Crystal & Case & Functional & Remark & Trap energy E$_T$ − E$_V$ for the +2/+1 transition, with respect to the a-InGaZnO$_4$ valence band [eV] \\
\hline
oxygen vacancy (V_O) close to the interface between amorphous SiO$_2$ and amorphous InGaZnO$_4$ & at a depth of 5.6 Å in amorphous SiO$_2$ from interface 1, 2-fold coordinated by Si & r²SCAN & one site in one model; one charge is only metastable; a lower state of another sort isn't counted; not converged with the cell's size; the same calculation in HSE06 missed its lab check & 2.42 \\